DFT results

formula	case	theory	remark	molecular adsorption energy (negative if bound) [eV]
bare W(110)	Si2Cl6 adsorbed on a full inhibitor layer of butanethiol (bound by BuSH → C4H9S* + ½ H2; 6.1 per nm²), 1.48 nm² cell	rev-vdW-DF2//r2SCAN+rVV10	not checked against measurements	-0.30
amorphous SiO2 surface bearing 4.1 OH groups per nm²	MoO2Cl2 adsorbed on a full inhibitor layer of (dimethylamino)dimethyl(3,3,3-trifluoropropyl)silane (bound by SiMe2(C2H4CF3)(NMe2) + H* → SiC5H10F3* + C2H7N; 2.1 per nm²), less one molecule per cell,, 1.45 nm² cell	HSE06-D3(BJ)//r2SCAN+rVV10	not checked against measurements; one patch of a glass that a learned potential made; the slab has a lower form	-0.87
bare Ru(0001)	HfI4 adsorbed on a full inhibitor layer of bis(dimethylamino)dimethylsilane (bound by SiMe2(NMe2)2 → SiC6H17N2* + ½ H2; 1.9 per nm²), less one molecule per cell,, 1.57 nm² cell	rev-vdW-DF2//r2SCAN+rVV10	not checked against measurements	-3.76
clean copper (111) surface	bis(1-dimethylamino-2-propoxo)copper adsorbed, 1.48 nm² cell	RPBE//r2SCAN+rVV10	not checked against measurements; a lower, reacted state exists	0.23
chlorinated (-111) face of monoclinic-phase HfO2 with 2.3 singly coordinated and 6.9 bridging Cl ligands per nm²	aniline adsorbed, 1.31 nm² cell	rev-vdW-DF2//r2SCAN+rVV10	not checked against measurements; includes the strain of a crowded layer	-0.60
clean TiN(100) surface	Mo(CO)6 adsorbed on a full inhibitor layer of acetic acid (bound by AcOH → C2H3O2* + ½ H2; 5.6 per nm²), 1.78 nm² cell	optB88-vdW//r2SCAN+rVV10	not checked against measurements	-0.62
Ru(0001) surface covered by disordered RuO2 with 3.8 OH/nm² (Ru native-oxide model)	bis(tert-butylimido)bis(dimethylamido)molybdenum adsorbed, 1.57 nm² cell	rev-vdW-DF2//r2SCAN+rVV10	not checked against measurements; includes a change of the surface's moments; its electronic state is in doubt; one patch of a glass that a learned potential made	-2.71